DFT results

According to r2SCAN+rVV10, the band of the bend of GeH bonded to Ge and two Si (2 modes per cell) at the reacting site after the step NH3(g) → NH2* + H* (at the two atoms of one dimer (bare Ge and bare Ge)) on Si (001) (2×1 phase, H-capped elsewhere) (slab model with a cell area of 2.4 nm²) (remark: the product may have lower forms) has a harmonic wavenumber of the lowest mode in the band of 542 cm-1, a harmonic frequency ω of the band's highest-frequency mode of 573 cm-1, a harmonic vibrational wavenumber for light polarised along the surface normal of 542 cm-1 and a harmonic vibrational wavenumber for polarisation in the surface plane of 563 cm-1.

At the r2SCAN+rVV10 level, the band of the Si-O stretch of OH bonded to Si (mixed with the motion of the slab's own bonds; bend of OH bonded to Si; the higher in wavenumber of 2 such; 3 modes per cell) at the reacting site after the step O-H* + O-MoCl4* → (O)2MoCl3* + HCl (earlier: MoCl5 binds at O-H and loses Cl as HCl) on amorphous SiO2 with 4.1 OH per nm² (1.5 nm² cell) (remark: such values missed their lab check in r2SCAN+rVV10; one small patch, and a learned potential made the glass; the product may have lower forms) shows a harmonic wavenumber of the lowest mode in the band of 977 cm-1 and a harmonic frequency ω of the band's highest-frequency mode of 998 cm-1.